Computed values

Ni2Si (Pnma), He migration by the interstitial mechanism, in the slowest direction, along [100] by RPBE + harmonic transition-state theory on rescaled r²SCAN geometries and vibrations (remark: not checked against measurements; an unconverged hop may be higher; most of the impurity would be trapped at vacancies, so a measured diffusivity would be lower) → log10 of the diffusivity in m²/s (100 °C) -14.5, log10 of the diffusivity in m²/s (400 °C) -10.7, log10 of the diffusivity in m²/s (800 °C) -9.1, activation energy of diffusion (Arrhenius slope at 400 °C) 0.60 eV, log10 of the diffusion prefactor D0 in m²/s (400 °C) -6.2